| compound | symmetry | functional | density [g/cm³] | mean distance to the nearest neighbour [Å] | lattice constant a [Å] | lattice constant c [Å] | mean distance from the Rb site to its 12 nearest neighbours [Å] |
|---|---|---|---|---|---|---|---|
| Rb2PbCl6 | P-3m1, trigonal | DFT-HSE06 | 3.387 | 2.755 | 7.294 | 6.287 | 3.720 |